{"compound": "Si(111):H with a single H on every topmost Si atom", "system": "surface Si atom (bonded to H and 2 Si, and to S of the adsorbate; 0.3 Å above the adsorbate-free surface's top heavy atom) beside adsorbed atomic S, coverage 0.87 × 10¹⁴ cm⁻²", "method": "PBEsol ΔSCF on r2SCAN+rVV10 geometries", "remark": "its lab check passed, but had no case like this; at best metastable, as a reacted form is lower; a bond of the surface opens", "Si 2p3/2 core ionization energy (relative to the vacuum level of the surface with no adsorbate, calibrated using one experimental peak) [eV]": 104.51, "Si 2p3/2 binding energy shift relative to the substrate peak [eV]": 0.38}